First-principles data

Ni₂TaTeSe [Pnma, No. 62] was studied in DFT (r2SCAN), where its plasma energy in r2SCAN equals 2.89 eV, its resistivity at 300 K of a square wire 8 nm wide in r2SCAN equals 53.1 μΩ cm, its phonon-limited resistivity at 77 K by Ziman's formula in r2SCAN equals 13.38 μΩ cm, its Drude lifetime of the electrons at 300 K in r2SCAN equals 8.2 fs, its rise of the phonon-limited resistivity with temperature at 300 K in r2SCAN equals 0.352 % per K and its ratio of the highest to the lowest resistivity by direction in r2SCAN equals 48.62. Within DFT (r2SCAN), half-Heusler AuLiSb is found to have a plasma energy in r2SCAN of 6.16 eV, a resistivity at 300 K of a square wire 8 nm wide in r2SCAN of 57.9 μΩ cm, a phonon-limited resistivity at 77 K by Ziman's formula in r2SCAN of 10.41 μΩ cm, a Drude lifetime of the electrons at 300 K in r2SCAN of 2.9 fs, a rise of the phonon-limited resistivity with temperature at 300 K in r2SCAN of 0.340 % per K and a ratio of the highest to the lowest resistivity by direction in r2SCAN of 1.00. Within the bands' velocities (r²SCAN, with PBEsol's spin-orbit correction), YThAs2 [I41/amd] is found to have a plasma energy in r2SCAN of 4.57 eV. Li₄B₃C₅ [Cmm2, No. 35] was studied in DFT (r2SCAN), where its plasma energy in r2SCAN equals 3.94 eV, its resistivity at 300 K of a square wire 8 nm wide in r2SCAN equals 24.7 μΩ cm, its phonon-limited resistivity at 77 K by Ziman's formula in r2SCAN equals 0.15 μΩ cm, its Drude lifetime of the electrons at 300 K in r2SCAN equals 38.2 fs, its rise of the phonon-limited resistivity with temperature at 300 K equals 0.643 % per K and its ratio of the highest to the lowest resistivity by direction in r2SCAN equals 3.62. Within DFT (r2SCAN), Cu₉SrGe₄ [I4/mcm, No. 140] is found to have a plasma energy in r2SCAN of 3.40 eV, a resistivity at 300 K of a square wire 8 nm wide in r2SCAN of 43.1 μΩ cm, a phonon-limited resistivity at 77 K by Ziman's formula in r2SCAN of 3.10 μΩ cm, a Drude lifetime of the electrons at 300 K in r2SCAN of 22.2 fs, a rise of the phonon-limited resistivity with temperature at 300 K in r2SCAN of 0.358 % per K and a ratio of the highest to the lowest resistivity by direction in r2SCAN of 1.13. Within DFT (r2SCAN), Dy5Ga2Sn9 [Immm] is found to have a plasma energy in r2SCAN of 4.18 eV, a resistivity at 300 K of a square wire 8 nm wide in r2SCAN of 41.0 μΩ cm, a phonon-limited resistivity at 77 K by Ziman's formula in r2SCAN of 7.61 μΩ cm, a Drude lifetime of the electrons at 300 K in r2SCAN of 7.7 fs, a rise of the phonon-limited resistivity with temperature at 300 K in r2SCAN of 0.344 % per K and a ratio of the highest to the lowest resistivity by direction in r2SCAN of 2.50. CdAu₂Pd₃ [C2/m, No. 12] was studied in DFT (r2SCAN), where its plasma energy in r2SCAN equals 5.52 eV, its resistivity at 300 K of a square wire 8 nm wide in r2SCAN equals 11.5 μΩ cm, its phonon-limited resistivity at 77 K by Ziman's formula in r2SCAN equals 0.66 μΩ cm, its Drude lifetime of the electrons at 300 K equals 47.3 fs, its rise of the phonon-limited resistivity with temperature at 300 K in r2SCAN equals 0.348 % per K and its ratio of the highest to the lowest resistivity by direction in r2SCAN equals 1.38. Within DFT (r2SCAN), Cu₂MgGe [P6₃/mmc, No. 194] is found to have a plasma energy in r2SCAN of 5.66 eV, a resistivity at 300 K of a square wire 8 nm wide in r2SCAN of 26.9 μΩ cm, a phonon-limited resistivity at 77 K by Ziman's formula in r2SCAN of 3.22 μΩ cm, a Drude lifetime of the electrons at 300 K in r2SCAN of 8.7 fs, a rise of the phonon-limited resistivity with temperature at 300 K in r2SCAN of 0.354 % per K and a ratio of the highest to the lowest resistivity by direction of 1.88. Nb3Re2N4 [P63/mmc] (spin-orbit: if heavy) was studied in the bands' velocities (r²SCAN, with PBEsol's spin-orbit correction), where its plasma energy in r2SCAN equals 2.91 eV. Within DFT (r2SCAN), Tm2RuIr3 [P63/mmc] is found to have a plasma energy in r2SCAN of 3.71 eV, a resistivity at 300 K of a square wire 8 nm wide in r2SCAN of 35.7 μΩ cm, a phonon-limited resistivity at 77 K by Ziman's formula in r2SCAN of 7.66 μΩ cm, a Drude lifetime of the electrons at 300 K of 8.2 fs, a rise of the phonon-limited resistivity with temperature at 300 K in r2SCAN of 0.354 % per K and a ratio of the highest to the lowest resistivity by direction in r2SCAN of 2.02. Within the bands' velocities (r²SCAN, with PBEsol's spin-orbit correction), Hf3B4Se [P-6m2] (spin-orbit: if heavy) is found to have a plasma energy in r2SCAN of 3.32 eV. ZrHfC₂ [R3̄m, No. 166] (spin-orbit: if heavy) was studied in the bands' velocities (r²SCAN, with PBEsol's spin-orbit correction), where its plasma energy in r2SCAN equals 3.29 eV.